First-principles data

| Crystal | Space group | System | Theory | Result |
|---|---|---|---|---|
| orthorhombic Gd2CrSbO7 | Imma, no. 74 | - | r2SCAN+U | electron DOS mass mde 0.43 m_e; effective density of states in the conduction band at 300 K 7.1e+18 cm⁻³; separation between the lowest conduction band and the next one of the same spin 0.54 eV; energy of the opposite-spin conduction band minimum above the CBM 0.11 eV; hole effective mass mh* 1.8 m_e; hole density-of-states effective mass 1.1 m_e |
| monoclinic RbOsO4F | C2/m, no. 12 | - | DFT-r2SCAN | number of electrons in occupied 4p states per Rb atom 6.0; VBM-referenced center of mass of the occupied Rb 4p partial DOS -7.44 eV; number of electrons in occupied 5d states per Os atom 4.5; VBM-referenced center of mass of the occupied Os 5d partial DOS -5.19 eV; number of electrons in occupied 2p states per O atom 4.6; VBM-referenced center of mass of the occupied O 2p partial DOS -2.19 eV |
| C30H30Fe2N6O11 | C2 | - | r2SCAN+rVV10 | E_f -0.34 eV/atom |
| orthorhombic CuInTiSe2S | Cmcm, no. 63 | - | DFT-r2SCAN | shortest Cu–S distance 2.26 Å; shortest Cu–Se distance 2.37 Å; shortest Ti–S distance 2.54 Å; shortest In–S distance 3.05 Å |
| tetragonal Hf2Ni3Ag | P4mm, no. 99 | - | DFT-r2SCAN | total DOS at the Fermi energy calculated with SOC 0.38 per eV per atom |
| orthorhombic Sr3SnH2 | Cmcm, no. 63 | - | r2SCAN+rVV10 shifted to the HSE06 gap | refractive index extrapolated to infinite wavelength 3.32; ε∞ 11.0; RI at 589 nm 2.73; static electronic birefringence 0.253; optical anisotropy Δn (589 nm) 0.623; direct-transition absorption onset at α = 1 × 10⁴ cm⁻¹ 0.92 eV |
| orthorhombic MoSe2Cl12 | Fdd2, no. 43 | - | r2SCAN+U+rVV10 | μ_0M_s 0.061 T |
| Y5Co2Al2 | Pbam | - | DFT-r2SCAN | magnetic moment 0.00 μB per atom |
| tetragonal Cu5AgAu4 | P4/mmm, no. 123 | - | DFT-r2SCAN | E_f -0.02 eV/atom |
| triclinic WNBr3 | P-1, no. 2 | - | DFT-r2SCAN | r2SCAN band gap without spin-orbit coupling 1.56 eV |
| rhombohedral CaPdCuGa | R3m, no. 160 | - | DFT-r2SCAN | shortest Pd–Ga distance 2.51 Å; shortest Cu–Ga distance 2.53 Å; shortest Ca–Cu distance 2.86 Å |
| orthorhombic CaLaCuS3 | Pnma, no. 62 | - | DFT-r2SCAN | number of electrons in occupied 5d states per La atom 1.8; number of electrons in occupied 4f states per La atom 0.2; VBM-referenced center of mass of the occupied La 4f partial DOS -1.84 eV; number of electrons in occupied 3d states per Cu atom 9.7; VBM-referenced center of mass of the occupied Cu 3d partial DOS -2.04 eV; number of electrons in occupied 3p states per S atom 5.0 |
| NbAg4Zn5 | P4/mmm | - | DFT-r2SCAN | mean Bader atomic volume of niobium 16.6 Å^3; mean Bader atomic volume of silver 17.5 Å^3; mean Bader atomic volume of zinc 13.8 Å^3 |
| tetragonal Tb2O2Te | I4/mmm, no. 139 | - | DFT-r2SCAN | in-plane (ab) hole effective mass 0.32 m_e; hole effective mass along [001] 4.6 m_e |
| Ti2WSi2 | P4/mbm | - | DFT-r2SCAN | wavelength of the dip in R(λ) 460 nm; dip reflectivity R_dip 47 % |
| tetragonal Sr2IrSbN | P4/mmm, no. 123 | Sb-121 Moessbauer spectrometry | r2SCAN+rVV10 | isomer shift at Sb nuclei (InSb standard) -0.07 mm/s; Sb quadrupole coupling constant -15.20 mm/s; electric field gradient (EFG) Vzz at antimony nuclei 34.7 ×10²¹ V/m²; EFG asymmetry (Sb) 0.00 |